First-principles data

When the (0 1 0) facet of YTaN<sub>2</sub> (space group Pnma, #62) (d<sub>slab</sub> = 6.4 Å) is calculated with r2SCAN, the D(E) averaged from about 0.2 eV below to about 0.2 eV above E<sub>F</sub> is 0.453 states/eV per atom.
When the (1 1 0) facet of ZrPbO<sub>4</sub> (space group I4<sub>1</sub>/a, #88) (d<sub>slab</sub> = 5.5 Å) is calculated with r2SCAN, the theoretical bandgap energy is 0.80 eV.